Simulation summary

Ni2SnBi [P-3m1] (4 + 4 superlattice) was studied in MACE-MPA-0 (machine-learned potential), where its energy of formation equals -0.13 eV per atom. Within LDA, rubidium tin bromide (RbSnBr₃) [#221] is found to have an energy of formation of -1.42 eV per atom. Within HSE06@PBE, a 2D form of BiSbSeTe₂ (bilayer, 180° twist, Te on top of Se) (remark: doubtful) is found to have an electron affinity of 4.91 eV. HfN₆Nb₂TaZr₂ [#156] ((1,1) superlattice) was studied in r2SCAN, where its energy of formation equals -1.51 eV per atom.